According to GGA-PBEsol, Co₃RuSi₄ in R3 ((0001) biaxial strain, ε = -1%) has an εzz (z normal to the (0001) plane) of 0.829 %.
At the GGA-PBEsol level, hexagonal close-packed yttrium ((0001) biaxial strain, ε = -1.2%) shows an εzz (z normal to the (0001) plane) of 0.715 %.